Computed values

Q: What does LDA give for the point defect V_Co^0 in Ti3Co2Ga3 in #157 (pure-element reservoirs, 24-atom supercell) (remark: doubtful: it includes the strain energy of another functional's geometry)?
A: The formation energy is 1.49 eV.

Q: What does r2SCAN+SOC give for the point defect Ge_i^0 in AuCu2GeTe4 in #121 (pure-element reservoirs, 32-atom supercell) (remark: doubtful: it includes the strain energy of another functional's geometry)?
A: The formation energy is 0.85 eV.

Q: What does PBEsol give for the point defect Ag_Ge^0 in Ag2GeTe3 in #8 (pure-element reservoirs, 30-atom supercell)?
A: The formation energy is 0.60 eV.

Q: What does PET-OMat-S (machine-learned potential) give for a neutral Ga vacancy in W2GaSi3 in P4mm (24-atom cell, from the pure elements)?
A: The formation energy is 2.31 eV.

Q: What does HSE06 give for the point defect P_As^0 (site 2 of 3) in Ga7P3As3Sb in #8 (pure-element reservoirs, 42-atom supercell) (remark: doubtful: it includes the strain energy of another functional's geometry)?
A: The formation energy is -0.09 eV.

Task: estimate the r2SCAN+SOC result for the point defect Si_i^0 in Ca2Pt3PdSi4 in #21 (pure-element reservoirs, 30-atom supercell) (remark: doubtful: it includes the strain energy of another functional's geometry).
Answer: formation energy 2.25 eV

Task: estimate the vdW-DF3-opt1 result for the point defect Ge_Nb^0 (next to 9 Ge and 1 Si) in Ti2Nb2Ge7Si in #5 (pure-element reservoirs, 24-atom supercell) (remark: doubtful: it includes the strain energy of another functional's geometry).
Answer: formation energy 3.38 eV

Task: estimate the MACE-MPA-0 (machine-learned potential) result for the point defect H_i^0 in Pb3SnSe4 in #139 (pure-element reservoirs, 32-atom supercell).
Answer: formation energy 0.76 eV

Q: What does PET-OMat-S (machine-learned potential) give for the point defect Ag_In^0 in CaAuAgIn in #216 (pure-element reservoirs, 32-atom supercell)?
A: The formation energy is 0.43 eV.

Task: estimate the MACE-MPA-0 (machine-learned potential) result for the point defect V_P^0 in Mg2Fe3P in #166 (pure-element reservoirs, 24-atom supercell) (remark: not the ground state).
Answer: formation energy 3.37 eV

Q: What does HSE06 give for the point defect Cu_Ru^0 in RuCu2O5 in #12 (pure-element reservoirs, 32-atom supercell) (remark: doubtful: it includes the strain energy of another functional's geometry)?
A: The formation energy is 4.43 eV.

Q: What does HSE06 give for the point defect O_i^0 in Hf4Zr3N7 in #12 (pure-element reservoirs, 42-atom supercell) (remark: doubtful: it includes the strain energy of another functional's geometry)?
A: The formation energy is -0.77 eV.

Q: What does r2SCAN+D3(BJ) give for a neutral Y interstitial in Be2Y2SiO7 in P-421m (48-atom cell, from the pure elements)?
A: The formation energy is 7.94 eV.

Q: What does OFR2 give for the point defect Zr_Si^0 (site 4 of 4) in Zr3NbSi4C8 in #6 (pure-element reservoirs, 32-atom supercell) (remark: doubtful: it includes the strain energy of another functional's geometry)?
A: The formation energy is -0.14 eV.

Q: What does PBEsol give for the point defect V_Mg^0 (site 2 of 3) in Mg3Sc2SiO8 in #8 (pure-element reservoirs, 28-atom supercell)?
A: The formation energy is 8.64 eV.

Task: estimate the HSE06 result for a neutral Al vacancy (site 2 of 5) in Ga2Al5As7 in Cm (42-atom cell, from the pure elements) (remark: doubtful: it includes the strain energy of another functional's geometry).
Answer: formation energy 5.19 eV

Task: estimate the r2SCAN+SOC result for the point defect V_Cd^0 (site 1 of 4) in Mg2Cd4Se3Te3 in #8 (pure-element reservoirs, 36-atom supercell) (remark: doubtful: it includes the strain energy of another functional's geometry).
Answer: formation energy 3.11 eV

Q: What does PET-OMat-S+D3(BJ) (machine-learned potential) give for the point defect V_Se^0 (5-fold site) in SrLaAgSe3 in #63 (pure-element reservoirs, 36-atom supercell)?
A: The formation energy is 3.33 eV.

Q: What does mBEEF give for the point defect Sn_i^0 in SnGe4Si7 in #156 (pure-element reservoirs, 36-atom supercell) (remark: doubtful: it includes the strain energy of another functional's geometry)?
A: The formation energy is 3.48 eV.

Q: What does r²SCAN give for the point defect V_O^0 (next to 2 Ti) in Sr3NbTi2O9 in #164 (pure-element reservoirs, 30-atom supercell)?
A: The formation energy is 6.59 eV.

Task: estimate the r²SCAN result for the point defect Cs_K^0 in CsK2Au3Sb2 in #166 (pure-element reservoirs, 32-atom supercell).
Answer: formation energy 0.06 eV

Task: estimate the PBEsol+D3(BJ) result for the point defect V_Ba^0 in NaBaBO3 in #12 (pure-element reservoirs, 48-atom supercell) (remark: doubtful: it includes the strain energy of another functional's geometry).
Answer: formation energy 8.96 eV

Task: estimate the r2SCAN+rVV10 result for the point defect V_Ag^0 in AgCuIn2Bi2 in #22 (pure-element reservoirs, 36-atom supercell).
Answer: formation energy 0.01 eV

Q: What does r2SCAN+SOC give for a neutral Zr vacancy (14-fold site) in Zr3Pd5 in P4/mmm (32-atom cell, Zr-rich) (remark: doubtful: it includes the strain energy of another functional's geometry)?
A: The formation energy is 2.99 eV.